Simulation summary

[B3LYP] BeHgZn2S4 (space group R3m, rhombohedral): computed E_g (direct) = 2.200 eV
[SG4] SnGeSi6 (space group Cm, monoclinic) (remark: doubtful: the gap is so narrow that the bands may be crossed or inverted): computed E_g (direct) = 0.387 eV
[r2SCAN+D3(BJ)-ATM] Na2LiInBr2Cl4 (space group P1, triclinic), -1.6% strain applied along the [100] axis: computed E_g (direct) = 3.979 eV
[mBEEF] In3Ga5P2As6 (space group R3m, rhombohedral): computed E_g (direct) = 0.243 eV
[GGA-PBEsol] Ba2SrPbSe4 (space group P2/m), +1.5% biaxial strain in the (001) plane: computed E_g (direct) = 2.169 eV
[HSE] Lu2TiO5 (space group Cmcm, orthorhombic): computed E_g (direct) = 4.870 eV
[r²SCAN] In2Ga2S5Se (space group C2, monoclinic): computed E_g (direct) = 0.612 eV
[GW (G0W0 from HSE06)] MgZn5Se6 (space group P3m1, trigonal): computed E_g (direct) = 3.077 eV